Simulation summary

Mo$_{2}$IrPt$_{5}$ (#38), under biaxial strain of -1% in the (001) plane by PBEsol => density of states within about 0.2 eV of the Fermi level 0.863 states/eV per atom, energy relative to the unstrained cell 5.081 meV/atom, mean in-plane stress, positive in tension -5.405 GPa
Ru$_{2}$NiSn (#123) by PBEsol => density of states within about 0.2 eV of the Fermi level 0.727 states/eV per atom, mean Fermi velocity 3.413 10⁵ m/s, shear modulus (Hill average) 106.5 GPa, Young's modulus (Hill average) 277.5 GPa, elastic constant C11 417.7 GPa, elastic constant C12 80.05 GPa
TiSe (#62), under biaxial strain of -3.6% in the (001) plane by r2SCAN => density of states within about 0.2 eV of the Fermi level 0.482 states/eV per atom, energy relative to the unstrained cell 30.55 meV/atom, mean in-plane stress, positive in tension -7.718 GPa
Hf$_{2}$GaN (#166), ε_[11-20] = -0.5%, uniaxial by r2SCAN => density of states within about 0.2 eV of the Fermi level 0.342 states/eV per atom, mean Fermi velocity 5.612 10⁵ m/s, energy relative to the unstrained cell 0.331 meV/atom, uniaxial stress, positive in tension -1.253 GPa
DyCuNiGe$_{2}$ (#119) by PBEsol+SOC (remark: doubtful) => density of states within about 0.2 eV of the Fermi level 1.812 states/eV per atom
Mo$_{2}$V$_{2}$C$_{3}$ (#160), at 16 GPa by MS-PBEl => density of states within about 0.2 eV of the Fermi level 0.541 states/eV per atom
ordered NiS$_{0.5}$Se$_{0.5}$ (#115), same cell size and shape as Pt$_{2}$SSe by r2SCAN (remark: doubtful: the cells may be in different spin or electronic states, so their differences needn't come from the stated change) => density of states within about 0.2 eV of the Fermi level 0.670 states/eV per atom, mean Fermi velocity 2.099 10⁵ m/s
HfIr$_{5}$Al$_{4}$ (#123), ε_[001] = +0.75%, uniaxial by r2SCAN => density of states within about 0.2 eV of the Fermi level 0.182 states/eV per atom, energy relative to the unstrained cell 0.720 meV/atom, uniaxial stress, positive in tension 2.217 GPa
Sb2AsTe2 (C2/m) by r2SCAN+D3(BJ) => density of states within about 0.2 eV of the Fermi level 0.146 states/eV per atom
YLi2Sn2 (P4/nmm) by AM05 (remark: doubtful) => density of states within about 0.2 eV of the Fermi level 0.369 states/eV per atom
ordered Pd$_{4}$Te$_{0.5}$Se$_{0.5}$ (#5) by HSE06 => density of states within about 0.2 eV of the Fermi level 0.481 states/eV per atom
SrCu$_{3}$Al$_{2}$ (#191) by LDA => density of states within about 0.2 eV of the Fermi level 0.533 states/eV per atom
PrScSb (#139) by PBEsol (remark: doubtful) => density of states within about 0.2 eV of the Fermi level 3.060 states/eV per atom
Hf$_{4}$N$_{3}$ (#12) by r2SCAN+SOC => density of states within about 0.2 eV of the Fermi level 0.352 states/eV per atom
LaIr$_{3}$B (#221) by PBEsol => density of states within about 0.2 eV of the Fermi level 0.539 states/eV per atom
InSb (#166) by BEEF-vdW => density of states within about 0.2 eV of the Fermi level 0.705 states/eV per atom, mean Fermi velocity 9.129 10⁵ m/s
NbW6Al (R-3m) by r2SCAN+SOC => density of states within about 0.2 eV of the Fermi level 0.518 states/eV per atom
V$_{2}$Pt$_{3}$Zn (#123), under biaxial strain of -1.6% in the (110) plane by WC => density of states within about 0.2 eV of the Fermi level 0.616 states/eV per atom
Mn$_{6}$CAs$_{2}$ (#162), at 10 GPa by PBEsol => density of states within about 0.2 eV of the Fermi level 1.189 states/eV per atom, spin polarisation near the Fermi level 2.28 %, shear modulus (Hill average) 58.87 GPa, Young's modulus (Hill average) 164.1 GPa, elastic constant C11 357.0 GPa, elastic constant C12 198.8 GPa
Ta$_{3}$Ti$_{2}$W$_{3}$ (#71), ε_[001] = +1.6%, uniaxial by BLYP => density of states within about 0.2 eV of the Fermi level 1.058 states/eV per atom
SrNbAsO$_{2}$ (#123) by PBEsol => density of states within about 0.2 eV of the Fermi level 0.117 states/eV per atom
LaLuSbBi (#160) by r2SCAN => density of states within about 0.2 eV of the Fermi level 0.112 states/eV per atom
Co3Pd (Pmmn) by PBEsol => density of states within about 0.2 eV of the Fermi level 0.717 states/eV per atom, spin polarisation near the Fermi level -57.04 %, largest spin moment on one atom 1.794 μB
Ti$_{2}$ZnN (#166), ε_[1-100] = +0.8%, uniaxial by r2SCAN => density of states within about 0.2 eV of the Fermi level 0.590 states/eV per atom, mean Fermi velocity 3.130 10⁵ m/s, energy relative to the unstrained cell 0.553 meV/atom, uniaxial stress, positive in tension 1.867 GPa
TiNi2Pd (P4/mmm) by r2SCAN => density of states within about 0.2 eV of the Fermi level 0.463 states/eV per atom, mean Fermi velocity 2.047 10⁵ m/s, shear modulus (Hill average) 99.31 GPa, Young's modulus (Hill average) 256.7 GPa, elastic constant C11 306.8 GPa, elastic constant C12 148.8 GPa
WTe$_{3}$ (#63), +3.6% shear deformation between [001] and [100] by r2SCAN+rVV10 => density of states within about 0.2 eV of the Fermi level 0.367 states/eV per atom, energy relative to the unstrained cell 6.406 meV/atom, shear stress 2.207 GPa
Ni$_{2}$Cu$_{2}$InSn (#187) by SOGGA => density of states within about 0.2 eV of the Fermi level 0.343 states/eV per atom
Sc$_{3}$Au$_{2}$Al$_{4}$ (#12), same cell size and shape as Sc$_{3}$Au$_{2}$Ga$_{4}$ by r2SCAN+SOC => density of states within about 0.2 eV of the Fermi level 0.464 states/eV per atom
LaNd$_{2}$SnO (#123) by LDA => density of states within about 0.2 eV of the Fermi level 4.460 states/eV per atom, spin polarisation near the Fermi level 89.48 %, largest spin moment on one atom 3.398 μB
Hf3ZrC3N (Amm2) by LAK => density of states within about 0.2 eV of the Fermi level 0.149 states/eV per atom
Fe3Ni (Cmmm) by PBEsol => density of states within about 0.2 eV of the Fermi level 1.110 states/eV per atom, mean Fermi velocity 2.866 10⁵ m/s, spin polarisation near the Fermi level -6.20 %, largest spin moment on one atom 2.359 μB, magnetocrystalline anisotropy (positive for an easy axis) -0.004 meV/atom, magnetocrystalline anisotropy per volume (positive for an easy axis) -0.056 MJ/m³
Os4Rh5 (I4/mmm) by LDA (VWN) => density of states within about 0.2 eV of the Fermi level 0.823 states/eV per atom